- OH-terminated α-cristobalite SiO2(101) with 4.9 single Si-OH groups per nm², band of the symmetric La-O stretch of OH bonded to La (one mode per cell) at the reacting site before the step La-O-H* + Hf(NMe2)4 → La-O-Hf(NMe2)3* + HNMe2 (earlier: LaCp3 binds at O-H and loses Cp as CpH, then H2O replaces the grafted group's Cp with OH, releasing CpH (twice)), 1.6 nm² cell: r2SCAN+rVV10 (remark: not checked against measurements; other bonds also changed, which the equation doesn't show; less sure, as it couples to atoms that were held) IR intensity per cell with the field normal to the surface 96 km/mol
- bare p(2x2) Si(100) slab with buckled Si–Si dimers, band of the antisymmetric deformation of CH3 bonded to Si (6 modes per cell) at the reacting site after the step SiMe3Cl → SiMe3* + Cl*, 1.2 nm² cell: r2SCAN+rVV10 (remark: not checked against measurements; the product may have lower forms) IR intensity per cell with the field normal to the surface 3.8 km/mol